Computed values

We ran Boltzmann equation in r2SCAN+U, with Mn's mass set to 35 on pyrophanite (MnTiO3) (space group R-3) (temperature: 300, mass of: Mn, mass: 35.0) (remark: without scattering by spins) and found that its r2SCAN+U phonon thermal conductivity in the b direction at 300 K from the Boltzmann transport equation with one element's atomic mass changed is 9.64 W m⁻¹ K⁻¹ and its phonon thermal conductivity in the c direction at 300 K from the BTE with r2SCAN+U force constants and an artificial mass for one element is 7.68 W m⁻¹ K⁻¹.